Simulation summary

Formula & Symmetry & Case & Theory & Result \\
\hline
Ti₄TaW₃C₄ & Cm & - & DFT-r2SCAN & a 10.58 Å; b 5.900 Å; c-axis lattice parameter 5.958 Å; mass per unit volume 10.50 g/cm^3; mean nearest-neighbour distance 2.101 Å; conventional unit-cell parameter β 124.2 deg \\
WZrS₂Te₂ & P6̄m2 & under biaxial strain of +0.5% in the (0001) plane & DFT-r2SCAN & mean density of states in a window of roughly ±0.2 eV centred on E_F 0.470 states/eV per atom \\
MgZnO₂ & P4̄m2 & - & DFT (LDA) & average volume per atom 11.4 Å³ per atom \\
ZrN & P6₃/mmc & under biaxial strain of -3% in the (0001) plane & DFT-r2SCAN & frequency of the lowest Γ-point optical mode (negative values denote imaginary frequencies) 188.9 1/cm \\